First-principles data

[DFT-PBEsol] La2YAl3O9 (Cmmm, no. 65), +0.8% (001) biaxial strain: harmonic mean of the directional hole effective masses = 0.840 mₑ, strain energy = 1.532 meV per atom, avg. in-plane stress (+ = tension) = 3.183 GPa
[DFT-PBE] SnSiGe2O8 (P2/m, no. 10): harmonic mean of the directional hole effective masses = 1.492 mₑ